At the WC level, CuAlSTe [I212121] (remark: doubtful: it includes the strain energy of another functional's geometry) shows an E_f of -0.5 eV atom⁻¹. According to PBEsol, Se2SnSr [Pmc21] has an E_f of -1.2 eV atom⁻¹. At the SCAN+rVV10 level, Ba4O3 [R-3m] (remark: doubtful: it includes the strain energy of another functional's geometry) shows an E_f of -2.4 eV atom⁻¹. According to HSE06, BrIK2 [P4/mmm] has an E_f of -1.8 eV atom⁻¹. At the HSE06 level, Cu2MnRh5 [I4/mmm] (remark: doubtful: it includes the strain energy of another functional's geometry) shows an E_f of 0.0 eV atom⁻¹. At the RPA@PBEsol level, GeMn2SiY [I4mm] (remark: doubtful: it includes the strain energy of another functional's geometry) shows an E_f of -0.6 eV atom⁻¹. According to RPA@r²SCAN, TaNbRu4Co2 [Pmm2] has an E_f of -0.1 eV atom⁻¹. According to PET-OMAD-S (machine-learned potential), Pb3Te7Zn4 [Cm] has an E_f of -0.2 eV atom⁻¹. At the WC level, Aurivillius-phase BaBi2O9Ta2 [I4/mmm] (remark: doubtful: it includes the strain energy of another functional's geometry) shows an E_f of -2.4 eV atom⁻¹. According to RPA@r²SCAN, CrB-type BV (remark: doubtful: it includes the strain energy of another functional's geometry) has an E_f of -0.8 eV atom⁻¹. Experiment gives it a formation enthalpy of -138.49 kJ/mol, or -0.71768 eV/atom (298 K). At the SevenNet-l3i5 (machine-learned potential) level, Cs3RbSe2 [P-4m2] shows an E_f of -1.1 eV atom⁻¹. According to HSE06, AsK2PPb2 [R3m] has an E_f of -0.3 eV atom⁻¹. At the GAM level, Nb3Pd2Si4Ta [Cm] (remark: doubtful: it includes the strain energy of another functional's geometry) shows an E_f of -1.0 eV atom⁻¹. According to r²SCAN+rVV10, F5SbSn [P1] (remark: doubtful: it includes the strain energy of another functional's geometry) has an E_f of -2.5 eV atom⁻¹. According to HSE06, Cd3SSnTe3 [P3m1] has an E_f of -0.5 eV atom⁻¹. At the r2SCAN level, Au5Ba [P6/mmm] shows an E_f of -0.5 eV atom⁻¹. According to rMS-RPBEl, C2Cr2MoNb [Pm] has an E_f of -0.1 eV atom⁻¹. According to r²SCAN+rVV10, B2Ga5N5P2 [R3m] has an E_f of 0.0 eV atom⁻¹. According to PBEsol, Bi2MgO6 [P-421m] has an E_f of -1.3 eV atom⁻¹. At the PBEsol level, Mg3S5SeZn3 [P1] shows an E_f of -1.1 eV atom⁻¹. According to BEEF-vdW, Ag5Pt [P-62m] has an E_f of 0.0 eV atom⁻¹. According to PBEsol, Pb3Si13 [R3m] has an E_f of 0.3 eV atom⁻¹. According to SCAN, Al2AsGa2P3 [P3m1] (remark: doubtful: it includes the strain energy of another functional's geometry) has an E_f of -0.6 eV atom⁻¹. According to PET-OMat-S (machine-learned potential), N6Nb3Ta5 [C2/m] has an E_f of -1.0 eV atom⁻¹. According to SevenNet-l3i5 (machine-learned potential), CuIrO4 [Cmmm] has an E_f of -0.6 eV atom⁻¹. According to PBEsol, GaIn5Se8 [I-4] has an E_f of -0.4 eV atom⁻¹. At the MACE-MPA-0 (machine-learned potential) level, Ba2GeO4 [I4/mmm] shows an E_f of -2.4 eV atom⁻¹. According to r²SCAN-L, PdAu2Sn4 [R-3m] (remark: doubtful: it includes the strain energy of another functional's geometry) has an E_f of -0.1 eV atom⁻¹. According to r2SCAN, CaS3Si [Pm-3m] has an E_f of -0.9 eV atom⁻¹. According to r2SCAN, C2Nb4SnZn [P-6m2] has an E_f of -0.5 eV atom⁻¹. At the HSE06 level, C2Hf2NV [Imm2] shows an E_f of -1.0 eV atom⁻¹. According to r2SCAN, Fe3Ni [R-3m] has an E_f of 0.0 eV atom⁻¹.